RuSc3B7 in No. 63 / r²SCAN / ΔH_f: -0.83 eV atom⁻¹
GaSc2S in No. 63 / r²SCAN+rVV10 / ΔH_f: -1.45 eV atom⁻¹
Sr2N in No. 166 / vdW-DF-cx / ΔH_f: -0.68 eV atom⁻¹
AuSiP in No. 160 / r²SCAN+rVV10 / ΔH_f: -0.21 eV atom⁻¹